[HSEsol] MgCd2Se2Te (P3m1), (11-20) slab, 8.7 Å thick layer: calculated smallest direct gap = 2.388 eV
[HISS] Cs2Cd2SPo2 (C2/m), (010) slab, 7.1 Å thick layer: calculated smallest direct gap = 2.333 eV
[DFT-PBEsol] FrLuS2 (francium lutetium sulfide), (11-20)-oriented film, slab thickness of about 8 Å, indexed in the ordered cell, Fr atoms nearest the surface replaced with Cs: calculated smallest direct gap = 2.340 eV
[DFT-PBEsol] caesium hexafluoroplatinate(IV) (P-3m1): calculated smallest direct gap = 2.728 eV
[HLE17] Ag2B2SSe3 (C2): calculated smallest direct gap = 2.590 eV
[optPBE-vdW] Ba2InO3F (P4/nmm), (100) surface, 4.2 Å film: calculated smallest direct gap = 1.742 eV
[EV93] TiMo2S5Se (Cm), sheet, 1 layer: calculated smallest direct gap = 0.274 eV
[HSE12s] LaOH (F-43m): calculated smallest direct gap = 5.059 eV